Computed values

| Crystal | Symmetry | Case | Method | BEEF-vdW error estimate for E_ads(N) [eV] | BEEF-vdW error estimate for E_ads(O) [eV] | Spread of the difference between the N* and O* binding energies across the BEEF-vdW ensemble [eV] |
|---|---|---|---|---|---|---|
| VMo | Cmmm | (001) surface, slab: large | the study of adsorption in BEEF-vdW (on RPBE's structures) | 0.19 | 0.24 | 0.19 |